Simulation summary

Crystal, Case, Theory, Remark, e²qQ/h for ⁶⁹Ga [MHz], Voronoi atomic spin population ρ [electrons]
gallium nitride (GaN), "Mn-vacancy pair (Mn_Ga–V_Ga), charge -3, spin 2, about Cs symmetry, nucleus: Ga with 4 N at 1.92 to 1.96 Å, 3.19 Å from the atom with the most spin, mean of 2 alike", r2SCAN on HSE06 geometries, may be spin-contaminated, -7.29, 0.011
beta-gallium oxide, "Fe-S pair (Fe_Ga–S_O), charge 0, spin 5/2, on the O site with 3 Ga at a mean 1.91 Å and the Ga site with 6 O at a mean 2.00 Å, about C1 symmetry, nucleus: Ga with 4 O at 1.83 to 1.86 Å, 3.35 Å from the atom with the most spin", r2SCAN on HSE06 geometries, -, -14.3, 0.007